{"formula": "monoclinic Nb₂V₂C₃", "sg": "C2/m, No. 12", "xc": "vdW-DF2", "density of states within about 0.2 eV of the Fermi energy [states/eV per atom]": 0.547}
{"formula": "TlGeSbBr6", "sg": "P312", "case": "(11-20) surface, 14.3 Å film", "xc": "HSE", "remark": "doubtful: the cells may differ in a second way, such as a distortion that only some of them made, so their differences needn't come from the stated change", "calculated band gap [eV]": 3.13}
{"formula": "SrAgCu2", "sg": "R3m", "case": "(11-20) surface, 4.3 Å film", "xc": "r²SCAN", "mean nearest-neighbour distance [Å]": 2.604, "height difference between the highest and lowest nuclei in the film [Å]": 2.477, "shortest interatomic distance [Å]": 2.361}
{"formula": "orthorhombic Ca₂CdAsBi", "sg": "Cmc2₁, No. 36", "case": "(1 0 0) surface, 6.7 Å slab", "xc": "MACE-MPA-0 (machine-learned potential)", "surface energy per unit area [J/m^2]": 0.66}